B2GP-PLYP-D3(BJ)//ωB97X-D3(BJ) run on the gas-phase dissociative electron attachment e⁻ + Me2NNH2 → CH3N(CH2)NH2⁻ (as loosely held pieces) + H, parent molecule: 1,1-dimethylhydrazine (remark: not checked against measurements) finished: thermodynamic energy threshold E_thr at 0 K = 2.67 eV